First-principles data

Calculations on wurtzite BeS (P63mc) with AFQMC on cohesion (against r2SCAN) yield an AFQMC correction to E_coh of -0.01 eV per atom.